compound, case, method, remark, binding energy (positive if bound) relative to interstitial H 4.7 Å into the monoclinic HfO2 (Fermi level at the VBM of monoclinic HfO2) [eV], binding energy (positive if bound) relative to interstitial H 4.7 Å into the monoclinic HfO2 (Fermi level at mid-gap of monoclinic HfO2) [eV]
oxygen vacancy with an added hydrogen atom near the interface of monoclinic HfO2(001) deposited on amorphous SiO2, at a depth of 0.8 Å in monoclinic HfO2 from interface 2, HSE, one site in one model; the defect moves or rebonds away from this site; the passivant doesn't stay bonded at the defect; includes a wider rearrangement of the stack; its depth differs with its charge; not checked against measurements, 0.30, 0.30